Simulation summary

Within HSE, the Sc2PdAu (110) surface (P4/mmm) (7.0 Å thick film) is found to have a WF of 3.48 eV.
Within WC, a film, in (110) orientation, of GaAlGe (approximately 11 Å thick, indexed in the ordered unit cell, with Cd on the outermost Al sites) is found to have a WF of 4.05 eV.
Within r²SCAN, a film, in (001) orientation, of HfTaSi (slab thickness of about 7 Å, surface indexed in the ordered cell) is found to have a WF of 3.19 eV.
Within r²SCAN, the Cu2SiTe3 (100) surface (Imm2) (6.3 Å thick film) is found to have a WF of 5.23 eV.
the Pt3Cu7 (010) surface (C2/m) (5.6 Å thick film) was studied in r²SCAN, where its WF equals 5.03 eV.
The (110) surface of Ti5In4 (I4/mmm) (7.1 Å film) was studied in HSE, where its WF equals 4.38 eV.
Within HSE, the Ba5Sr2 (11-20) surface (R-3m) (10.2 Å thick film) is found to have a WF of 2.41 eV.
An isolated sheet of NbPtS2Se2 (Pm) (5L) was studied in GGA-PBEsol (remark: doubtful), where its WF equals 5.09 eV.